Calculated properties

aqueous InCl2(H2O)-SbH2 + H3PO4 reaction (In–Sb cleavage, InSb cluster model), 3 further explicit waters, etchant at 1 mol/L, a path on which the metal first binds the new group by ωB97M-V/C-PCM//B3LYP-D4 (remark: this method missed its lab check; includes the metal's uptake of water; the metal may hold too few waters) → complexation free energy at 25 °C (reactant complex minus separated reactants) 7.8 kJ/mol, Gibbs free energy of the first transition state (In-O bond formation) relative to the separated reactants at 25 °C 12.2 kJ/mol, Gibbs free energy at 25 °C of intermediate Int1 (after the metal binds a new ligand other than water, before bond cleavage) referenced to the infinitely separated reactants -12.7 kJ/mol, G(TS2, 2 H transfers) − G(separated reactants) at 25 °C 103.6 kJ/mol, free energy of intermediate 2, with the bond unbroken and a new non-aqua ligand on the metal centre, relative to the isolated reactants at 25 °C 26.1 kJ/mol, Gibbs free energy change from the isolated reactants to transition state 3 (indium–antimony bond scission) at 25 °C 41.1 kJ/mol
combined attack of HF(aq) and H3O⁺(aq) that cleaves the Si–N bond in silicon nitride modeled as the cluster Si(NHSiH3)(OH)2-NHSiH3, 3 further explicit waters, etchant at 1 mol/L, its parts already together, associative path by LC-ωPBE-D3(BJ)/SMD//B3LYP-D4 (remark: this method missed its lab check) → complexation free energy at 25 °C (reactant complex minus separated reactants) 4.7 kJ/mol, Gibbs free energy of the first transition state (Si-F bond formation) relative to the separated reactants at 25 °C 32.0 kJ/mol, Gibbs free energy of the first intermediate (adduct) relative to the separated reactants at 25 °C -17.9 kJ/mol, Gibbs free energy change from the isolated reactants to the second transition state (hydrogen transfer) at 25 °C -1.7 kJ/mol, relative Gibbs energy of the adduct INT2 (25 °C, separated reactants as zero) -42.6 kJ/mol, Gibbs energy ΔG of the post-reactive complex relative to the reactants at infinite separation (25 °C) -60.4 kJ/mol
aqueous cleavage of the Si-H bond of Si(AsH2)(SiH3)(OH)-H (a cluster model of silicon with arsenic) by HF, 3 further explicit waters, etchant at 1 mol/L, associative path by ωB97M-V/C-PCM//B3LYP-D4 (remark: this method missed its lab check) → complexation free energy at 25 °C (reactant complex minus separated reactants) 22.2 kJ/mol, free energy of TS1 (Si–F formation with H transfer) relative to the isolated reactants at 25 °C 61.0 kJ/mol, free energy of the adduct intermediate relative to the isolated reactants at 25 °C 54.6 kJ/mol, relative Gibbs energy of TS2 (Si-H cleavage and H transfer, 25 °C, separated reactants = 0) 71.0 kJ/mol, Gibbs energy ΔG of the post-reactive complex relative to the reactants at infinite separation (25 °C) -68.9 kJ/mol
acidic hydrolysis of the SiC or SiCO cluster model Si(OH)3-CH2SiH3 at its Si–C bond by H3O⁺ in the aqueous phase, 3 further explicit waters, etchant at 1 mol/L, dissociative path by ωB97M-V/SMD//B3LYP-D4 (remark: this method missed its lab check; probably too high, as the hydronium must stay beside the bond) → complexation free energy at 25 °C (reactant complex minus separated reactants) 28.9 kJ/mol, G(TS1) − G(separated reactants) for H transfer at 25 °C 164.3 kJ/mol, ΔG(IM1) vs. separated reactants (bond intact, 25 °C) 141.6 kJ/mol, Gibbs free energy of TS2 (Si–C bond cleavage with H transfer) relative to the separated reactants at 25 °C 150.1 kJ/mol, ΔG of IM2 relative to isolated reactants at 25 °C (bond broken, vacated site empty) 137.4 kJ/mol, Gibbs energy of the third intermediate relative to the separated reactants (with the bond broken and nothing in its place, 25 °C) 119.2 kJ/mol
aqueous Si(OH)3-NHCH3 + H3PO4 reaction (Si–N cleavage, SiCN cluster model), 3 further explicit waters, etchant at 1 mol/L, associative path by LC-ωPBE-D3(BJ)/SMD//B3LYP-D4 (remark: this method missed its lab check) → complexation free energy at 25 °C (reactant complex minus separated reactants) -19.7 kJ/mol, Gibbs free energy of the first transition state (Si-O bond formation) relative to the separated reactants at 25 °C -3.8 kJ/mol, free energy of the adduct intermediate relative to the isolated reactants at 25 °C -38.6 kJ/mol, relative Gibbs energy of TS2 (Si-N cleavage and H transfer, 25 °C, separated reactants = 0) -4.6 kJ/mol, Gibbs energy ΔG of the post-reactive complex relative to the reactants at infinite separation (25 °C) -82.4 kJ/mol
the aqueous cleavage of the Si-O bond of Si(OSiH3)2(OCH3)-OSiH3 (a cluster model of SiO2) by HF with H3O⁺, 3 further explicit waters, etchant at 1 mol/L, its parts already together, associative path by PBE0-D3(BJ)/SMD//B3LYP-D4 (remark: this method missed its lab check) → complexation free energy at 25 °C (reactant complex minus separated reactants) 17.4 kJ/mol, Gibbs free energy of the first transition state (Si-F bond formation and 3 H transfers) relative to the separated reactants at 25 °C 70.2 kJ/mol, Gibbs free energy of the first intermediate (adduct) relative to the separated reactants at 25 °C 34.0 kJ/mol, G(TS2, 2 H transfers) − G(separated reactants) at 25 °C 54.1 kJ/mol, relative Gibbs energy of the adduct INT2 (25 °C, separated reactants as zero) 48.7 kJ/mol, Gibbs free energy change from the isolated reactants to transition state 3 (silicon–oxygen bond scission) at 25 °C 49.8 kJ/mol
the aqueous cleavage of the Hf-O bond of Hf(OH)3-OHf(OH)3 (a cluster model of HfO2) by acid hydrolysis with H3O⁺, 1 further explicit water, etchant at 1 mol/L, hydrolysis by PBE0-D3(BJ)/SMD//B3LYP-D4 (remark: this method missed its lab check; includes the metal's uptake of water; the metal may hold too few waters; with so few waters the separated reactants lie too high, so the etchant seems too reactive; forms with a further bridge, which can be much lower, were left out) → complexation free energy at 25 °C (reactant complex minus separated reactants) -71.7 kJ/mol, ΔG‡ (Hf–O cleavage, 25 °C, vs. separated reactants) -18.0 kJ/mol, Gibbs energy ΔG of the post-reactive complex relative to the reactants at infinite separation (25 °C) -25.7 kJ/mol
reaction of H3O⁺(aq) with the Al2O3 model cluster Al(OH)F(H2O)-OAl(OH)2(H2O) that hydrolyzes the Al–O bond, 3 further explicit waters, etchant at 1 mol/L, hydrolysis by LC-ωPBE-D3(BJ)/SMD//B3LYP-D4 (remark: this method missed its lab check; includes the metal's uptake of water; the metal may hold too few waters; forms with a further bridge, which can be much lower, were left out) → complexation free energy at 25 °C (reactant complex minus separated reactants) -54.9 kJ/mol, ΔG‡ (Al–O cleavage, 25 °C, vs. separated reactants) 6.1 kJ/mol, Gibbs energy ΔG of the post-reactive complex relative to the reactants at infinite separation (25 °C) -8.4 kJ/mol